tetragonal LiPd5Cu2 in I4/mmm | r2SCAN meta-GGA | shear modulus: 55 GPa | E-modulus: 148 GPa
monoclinic CuTa2Te4 in Pm | r2SCAN+rVV10 | shear modulus: 36 GPa | E-modulus: 93 GPa
α-Pt2Si | DFT (PBEsol) | shear modulus: 76 GPa | E-modulus: 205 GPa
tetragonal ordered RaHf0.125Zr0.875O3 in I4/mmm | r2SCAN meta-GGA | shear modulus: 101 GPa | E-modulus: 250 GPa